DFT results

Within r2SCAN+rVV10, an O atom (in C8H21HfO4; bonded to H, C and Hf; donating an H bond to O) of reacted Hf(OEt)4 (turned into C8H21HfO4 (with H from the slab, on O)) on α-cristobalite SiO2(101) with 4.9 single silanols per nm² (coverage 0.61 per nm²) (remark: other products may be lower) is found to have a bond length O-H of 0.97 Å, a bond length O-C of 1.45 Å, a bond length O-Hf of 2.27 Å, a hydrogen-bond length from H to its acceptor (donated to O) of 2.01 Å and a height above the adsorbate-free surface's top heavy atom of 1.0 Å.
antipolar orthorhombic Hf0.5Zr0.5O2 (space group Pbca) in which aluminum and silicon substitute for 6.25% and 3.12% of the cations, respectively, and 1.56% of the oxygen sites are left empty to compensate (zero external stress, random alloy modelled by one Zr15Hf14Al2SiO63 SQS) was studied in r2SCAN+rVV10, where its volume per cation site equals 32.76 Å³.
Within r2SCAN+rVV10//rev-vdW-DF2, Ta(C2H5)I4* → Ta(C2H4)I4* + H* on the Al-terminated Al3Ta(110) surface (remark: the same calculation in rev-vdW-DF2 missed its lab check) is found to have an activation barrier from the adsorbed reactant of 1.37 eV.
Within HISS, Al replacing Zn, plus added H, near the interface of an amorphous Al2O3 layer on amorphous InGaZn4O7 (distance from interface 1 into the amorphous InGaZn4O7: 0.1 Å) (remark: one site in one model; shallow levels aren't counted; the passivant doesn't stay bonded at the defect; its depth differs with its charge) is found to have a stable charge across the gap of amorphous InGaZn4O7 of 2 e.